Task: estimate the DFT-r2SCAN result for N in bcc Mo (at the Σ13 (431)[1̄11] STGB) (interstitial solute, 3.95×10¹⁴ atoms/cm²).
Answer: closest N-Mo approach 2.10 angstrom, Bader charge on the nitrogen solute -1.48 e and GB expansion along the plane normal, referenced to the clean GB 0.11 angstrom